DFT results

NbRh2Cu [P4/mmm] by DFT (r2SCAN) => mass density 10.72 g/cm^3, mean nearest-neighbour (NN) spacing 2.664 Å, lattice parameter along the a axis 3.980 Å, c-axis length 3.544 Å, mean Nb-site bond distance (CN = 12) 2.714 Å